First-principles data

When Ca2P2O7 (dicalcium pyrophosphate) [C2/m, monoclinic] is calculated with MACE-MPA-0+D3(BJ) (machine-learned potential), the formation energy is -3.0 eV/atom. Measurements on Ca2P2O7 (phase not stated) find a formation enthalpy of -797 kcal/mol (308 K).

We ran SCAN+rVV10 on LiBiSSe [R3m, rhombohedral] and found that its volume is 22 Å³/atom.

When Sn5Si7 [Cm, monoclinic] (at 3 GPa) is calculated with PBEsol, the lowest optical phonon at the zone centre (negative if imaginary) is -36.22 cm⁻¹.

When MgSnF6 (magnesium hexafluorostannate) [C2/m, monoclinic] is calculated with AK13, the mean electron effective mass is 1.10 m_e.